triclinic Cd₂CoC₁₀N₄O₈H₁₄Cl₄ (P-1) | HSE06 | formation energy -0.68 eV per atom
cubic Ir₃CoRh₄Mn₄Si₄ (P-43m) | HSE06 (remark: doubtful: it includes the strain energy of another functional's geometry) | formation energy -0.78 eV per atom
rhombohedral MoHf₄ (R-3m) | PET-OMAD-S (machine-learned potential) | formation energy 0.03 eV per atom
scheelite-type CaMoO4 (I41/a) | HSE06 (remark: doubtful: it includes the strain energy of another functional's geometry) | formation energy -2.54 eV per atom [expt.: formation enthalpy = -1541.4 kJ/mol (single crystal, 298 K)]